{"formula": "hafnium vanadium silicide (Hf3V2Si3)", "sg": "#193", "case": "(21-30) surface", "xc": "r2SCAN", "electron work function [eV]": 4.03}
{"formula": "BeSr2SbAs", "sg": "#98", "xc": "r²SCAN+rVV10", "ΔHf [eV per atom]": -0.96}
{"formula": "calcium hafnium nitride (CaHfN2)", "sg": "#227", "xc": "r2SCAN", "calculated Eg [eV]": 0.67}
{"formula": "YAgO2", "sg": "R-3m", "xc": "r2SCAN", "ΔHf [eV per atom]": -2.35}
{"formula": "Au4Re3Ta6Ti2Hf4", "sg": "#65", "xc": "PBEsol", "volume [Å3/atom]": 17.5}
{"formula": "W7In8Se14S8", "sg": "#146", "xc": "HSE06", "calculated Eg [eV]": 1.03}
{"formula": "TiNb2O6", "sg": "P42/mnm", "xc": "r²SCAN+U", "calculated density [g cm⁻³]": 5.36, "energy above the convex hull of competing phases [meV per atom]": 34, "electronic DOS g(EF) [per eV per atom]": 0.18}
{"formula": "Sn2O3 (tin sesquioxide)", "sg": "#148", "xc": "HSE06", "calculated smallest direct gap [eV]": 3.54, "calculated density [g cm⁻³]": 5.03}
{"formula": "(COS)(CO2)5", "sg": "Pc", "xc": "r²SCAN+rVV10", "volume [Å3/atom]": 14.9}
{"formula": "Hf-Pd-Zn-Tl compound Hf8PdZn2Tl2", "sg": "#139", "xc": "r2SCAN", "calculated density [g cm⁻³]": 12.68, "energy above the convex hull of competing phases [meV per atom]": 36, "cohesive energy [eV per atom]": 4.96, "electronic DOS g(EF) [per eV per atom]": 0.60}
{"formula": "ReTa2IrBi12O28", "sg": "#1", "case": "(011) surface", "xc": "r2SCAN", "surface energy σ [J/m2]": 0.54}
{"formula": "lead vanadium oxide (PbVO3)", "sg": "#99", "xc": "r²SCAN+rVV10", "net magnetic moment μ [Bohr magnetons per atom]": 0.00}